DFT results

With r²SCAN ΔSCF on r²SCAN+rVV10 geometries, we obtain for an O atom (bonded to C, and to In of the surface; accepting an H bond from O) of intact adsorbed hexafluoroacetylacetone (enol) on bare InP(110) surface (coverage = 0.68/nm2) (remark: its lab check passed, but had no case like this) an O 1s binding energy (referenced to the vacuum level of the adsorbate-free surface, calibrated to one measured line) of 536.09 eV.
Calculations on the product complex of the gas-phase ligand exchange Ru(CH3)2Cl2 + Al(CH3)3 → Ru(CH3)3Cl + Al(CH3)2Cl (triplet) with r²SCAN-D4//ωB97X-D3(BJ) (remark: not checked against measurements) yield a H − H(separated reactants) at 298 K of -153.2 kJ/mol.
With r²SCAN on HSE06 geometries, we obtain for the Y-N pair (Y_{Zr}–N_{O}) in ZrHfO4 (Pc) (polar orthorhombic phase, Hf and Zr in alternate (001) planes, charge +1, spin 1/2, on the O site with 2 Hf and 1 Zr at a mean 2.11 Å, about C1 symmetry, nucleus: Zr with 7 O at 1.99 to 2.26 Å, 2.99 Å from the atom with the most spin) (remark: the isotropic part is numerically unsure by about 3 MHz; the isotropic part lacks core polarization; in a test radical the isotropic part was over 25% off the all-electron value) an isotropic component of the ⁹¹Zr hyperfine tensor of -5.50 MHz.
Calculations on the Si-N cleavage reaction in silicon nitride wet etching by aqueous OH⁻ (model cluster Si(NH2)3-NH2) (with 6 extra explicit water molecules and 1 M etchant, via an associative route) with ωB97M-V/SMD//B3LYP-D4 (remark: this method missed its lab check) yield a ΔE‡_elec (separated reactants → TS3, Si–N bond rupture with H transfer) of -62.3 kJ/mol and a ΔE_el(separated reactants → product complex) of -103.8 kJ/mol.
Calculations on Al adatom on a freestanding 1T-phase SnS2 monolayer with rev-vdW-DF2 (remark: a further charge may be stable) yield a stable defect charge q (E_F = midgap) of 1 e.
With harmonic transition-state theory on RPBE//rev-vdW-DF2, we obtain for the reaction cyclo[C(O)CCH2CHCCCH2CH2]* → cyclo[C(O)CCHCHCCCH2CH2]* + H* on Ir(100) a log10 of the forward rate constant in s⁻¹ at 200 °C of 7.2, a log10 of the forward rate constant in s⁻¹ at 300 °C of 8.3, a log10 of the forward rate constant in s⁻¹ at 400 °C of 9.1 and a 300 °C reverse rate constant per site at unit coverages, log10(k/s⁻¹) of 6.3.
Calculations on interstitial Mn in 3C-SiC (F-43m) (charge +2, 5 unpaired electrons, no free-carrier scattering, 1e20 defects/cm³) with HSE06 (partly with r²SCAN force constants) + T-matrix and Boltzmann transport (remark: the same calculation in r2SCAN missed its lab check on dopants that give free carriers; the defect's scattering is probably a little low; leaves out scattering by the defect's spin or reorientation; may not be converged in the phonon mesh) yield a κ_L (300 K, massless defect, IFC perturbation only) of 325 W m⁻¹ K⁻¹.
Calculations on a surface Hf atom (bonded to 5 O, and to F of the adsorbate; 0.9 Å below the adsorbate-free surface's top heavy atom) beside intact adsorbed NF3 on bare, unpassivated (001) surface of the monoclinic polymorph of HfO2 (coverage = 0.95/nm2) with r²SCAN+rVV10 (remark: the surface is metastable, as it has a lower form; at best metastable, as a reacted form is lower) yield a shortest Hf–O bond length of 1.96 angstrom, a maximum Hf–O bond length of 2.26 angstrom and a length of the Hf-F bond to the adsorbed species of 2.41 angstrom.
With r²SCAN+rVV10//rev-vdW-DF2, we obtain for SiH2I adsorbed on Si-terminated Mo3Si(110) precovered with 14.8 F per nm² (1.35 nm² cell) (remark: the same calculation in rev-vdW-DF2 missed its lab check on clean surfaces; the surface itself rearranges; the layer rearranges into a lower form than its reference; the layer has a lower arrangement that the search missed; may include a further rebuilding of the surface) an E_form (ref. SiH4(g), HI(g), H2(g)) of -0.78 eV.
Calculations on the C-B pair (C_{N}–B_{Si}) in β-Si3N4 (N site surrounded by 3 Si atoms averaging 1.74 Å away, m_tot(q = -1) = 1 μB, m_tot(q = -2) = 0 μB, q = -1 not in its ground-state configuration) with HISS (remark: the pair isn't bound at some charges; such values missed their lab check) yield a vertical luminescence energy for conduction-band electron capture, initial defect charge -1 of 2.07 eV, an E_abs for electron photoemission to the conduction band from q = -2 (vertical) of 3.75 eV, a classical (Franck-Condon) emission energy for radiative hole capture at charge -2 of 2.88 eV and an E_abs for hole photoemission to the valence band from q = -1 (vertical) of 4.55 eV.
With PBEsol on HSE06 geometries, we obtain for the Na-Na pair (Na_{Mg}–Na_{Mg}) in rock-salt MgO (charge 0, spin 1, about D2h symmetry, nucleus: O with 6 Mg at 2.11 to 2.20 Å, 2.65 Å from the atom with the most spin, mean of 2 alike) (remark: HSE06, which gave the structure, may spread the hole too far; not a gapped ground state in this method) a ¹⁷O isotropic hyperfine coupling constant of -4.44 MHz, a uniaxial hyperfine constant b of the oxygen-17 nucleus (A∥ = a + 2b) of -10.1 MHz, a C_Q(¹⁷O) of -1.94 MHz and an atomic spin population (Voronoi partitioning) of 0.142 electrons.
With HSE, we obtain for substitutional Ag (Ag_{C}) in cubic diamond (C) (charge -2, spin 1/2, about Cs symmetry, nucleus: C with 4 C at 1.54 to 1.57 Å, 4.64 Å from the atom with the most spin) a ¹³C hyperfine tensor eigenvalue with the smallest absolute value of 11.1 MHz, a principal ¹³C hyperfine coupling constant of intermediate magnitude of 11.2 MHz, a largest-magnitude principal component of the carbon-13 HFC tensor of 13.7 MHz and a core-polarization contribution to the ¹³C isotropic hyperfine coupling constant of -0.54 MHz.
Calculations on the reaction MoOF4(g) + 3/16 chd(g) → Mo(s) + 1/8 CF4(g) + CF2O(g) + 3/2 HF(g) (chd: 1,3-cyclohexadiene) with optB88-vdW//rev-vdW-DF2 (remark: this method missed its lab check, putting depositions too far uphill) yield a reaction energy from total electronic energies of 3.42 eV, a Δ_rG at 200 °C, p_i = 1 bar for every gas of 2.45 eV, a Δ_rG at 300 °C, p_i = 1 bar for every gas of 2.26 eV and a Δ_rG at 400 °C, p_i = 1 bar for every gas of 2.07 eV.
With r²SCAN, we obtain for an O atom (bonded to 2 In and 1 Ga; 2.94 Å from the defect) at an O vacancy holding one H (charge +1; as H on metal; the missing O was bonded to 2 In and 2 Ga; nearest metals Ga at 1.9 Å, Ga at 2.4 Å, In at 2.4 Å, In at 2.8 Å and In at 3.4 Å) in amorphous multicomponent oxide with In, Ga and Zn cations in a mole ratio of 2:3:1 (remark: such values missed their lab check; a learned potential made the glass) a ¹⁷O quadrupole coupling C_Q (eQV_zz/h) of 5.01 MHz and a η (EFG) of 0.11.
With HSE06 on r²SCAN geometries, we obtain for an O atom (bonded to 2 In and 1 Zn; 3.19 Å from the defect) at an O vacancy holding two H (charge 0; as two H on metals; the missing O was bonded to 2 In and 2 Zn; nearest metals Zn at 1.9 Å, In at 2.2 Å, In at 2.5 Å, Zn at 2.7 Å and Zn at 3.6 Å) in amorphous In-Zn oxide (In:Zn = 1:5) (remark: such values missed their lab check; a learned potential made the glass) a ¹⁷O quadrupole coupling C_Q (eQV_zz/h) of 5.30 MHz.
With r²SCAN+rVV10 with HSE06 band edges, we obtain for Re replacing Sb (Re_{Sb}) in rhombohedral Sb2Te3 (remark: a charge may not be stable; this method missed its lab check) a lowest stable charge state q of -1 e.